portlandite (CaH2O2), -1.5% equibiaxial strain in (0001) by PBE+D3(BJ) → computed band gap Eg 4.43 eV
ZrMoN2 in P-6m2 by r2SCAN+D3(BJ)+SOC → formation energy from the elements -1.06 eV atom⁻¹
ordered ZnS0.5Se0.5 in Cm, monoclinic by HSEsol → computed lowest direct bandgap 2.553 eV
B6N5Sb in Amm2, orthorhombic by PBE+D3(BJ) → density of states within about 0.4 eV of the Fermi energy 0.129 states/eV per atom
lead copper telluride PbCuTe2 in P4/mmm, tetragonal by PET-OMat-S (machine-learned potential) → formation energy from the elements 0.06 eV atom⁻¹
magnesium titanium oxide MgTi2O4 in Fd-3m, cubic, P = 10 GPa by r2SCAN meta-GGA → density of states within about 0.4 eV of the Fermi energy 0.542 states/eV per atom
GaAlO3 in P21 by DFT (PBE) (remark: doubtful) → direction-averaged hole mass mh (harmonic mean) 3.810 m₀
hafnium titanium molybdenum nitride HfTi2MoN4 in P3m1, trigonal, P = 6 GPa by DFT (PBE) → unit cell dimension a 2.952 Å, c-axis lattice parameter 10.66 Å, crystal density 8.793 g cm⁻³, avg. NN distance rNN 2.137 Å, min. N–1NN distance 2.101 Å, distance from N to its farthest first-shell neighbor 2.279 Å
Ru2IrNi intermetallic in Pmm2, orthorhombic, uniaxially strained by +1.5% along [100] by AM05 → density of states within about 0.2 eV of the Fermi energy 1.168 states/eV per atom, avg. Fermi velocity vF 3.125 10⁵ m/s
half-Heusler MgCuSb in F-43m by WC → computed band gap Eg 0.00 eV
KCaBr2I in Pmma, orthorhombic by MACE-MPA-0 (machine-learned potential) → lowest q = 0 optical phonon frequency ν_opt (minus sign if imaginary) -40.50 cm⁻¹
YAg2 intermetallic in P6/mmm, hexagonal, in the YGa2 lattice by DFT (PBEsol) (remark: doubtful) → lowest q = 0 optical phonon frequency ν_opt (minus sign if imaginary) -94.27 cm⁻¹
sodium bromide NaBr in Fm-3m, cubic, in the AgBr lattice by DFT-LDA → direction-averaged hole mass mh (harmonic mean) 0.855 m₀
lithium magnesium gallium germanide LiMgGa2Ge2 in P3m1, trigonal by PET-OMat-S (machine-learned potential) → formation energy from the elements -0.14 eV atom⁻¹
ordered Si0.5Ge0.5 in C2/c, monoclinic, P = 1 GPa by r2SCAN meta-GGA → atomic volume 21.1 Å³/atom
hafnium niobium chromium carbide Hf2NbCr2C5 in R3m, rhombohedral, spin polarisation off by DFT (PBEsol) (remark: doubtful: it includes the strain energy of another functional's geometry) → energy relative to the FM-initialized state 47.23 meV per Cr atom
WMoTe4 in Cm, +2% biaxial strain in the (100) plane by rev-vdW-DF2 → unit cell dimension a 14.06 Å, lattice parameter b 3.627 Å, c-axis lattice parameter 6.284 Å, crystal density 8.281 g cm⁻³, avg. NN distance rNN 2.753 Å, min. W–1NN distance 2.750 Å
ordered Mg0.5Zn0.5Se in Cm, monoclinic, uniaxially strained by -2.4% along [001] by GLLB-SC → direction-averaged hole mass mh (harmonic mean) 0.498 m₀
Ga6NAs5 in P3m1, trigonal by MACE-MPA-0+D3(BJ) (machine-learned potential) (remark: without LO-TO splitting) → maximum zone-center phonon frequency (no LO-TO splitting) 541 cm⁻¹
Fe2CoPd3Ni2 intermetallic in Pmmm, orthorhombic, +3% equibiaxial strain in (100) by DFT-LDA → atomic volume 12.2 Å³/atom
Mg2PtPb intermetallic in P6_3/mmc, hexagonal by PET-OMat-S (machine-learned potential) → elastic stiffness c11 89.71 GPa, elastic stiffness c12 102.6 GPa, elastic stiffness c13 9.27 GPa, elastic stiffness c33 183.1 GPa, elastic stiffness c44 19.81 GPa
ordered Sn0.75Si0.25 in P-4m2, tetragonal, -3% equibiaxial strain in (100) by PET-OMAD-S (machine-learned potential) → E_strain 14.29 meV atom⁻¹, average in-plane stress (tensile positive) -2.439 GPa
indium vanadium nitride In3V3N8 in Pm, monoclinic, +3.6% equibiaxial strain in (001) by DFT (PBE) (remark: doubtful) → CBM effective mass 0.96 m₀
silver iron tantalum oxide AgFeTaO4 in P4_322, tetragonal by r2SCAN meta-GGA → largest local spin magnetic moment μ_spin 3.620 μ_B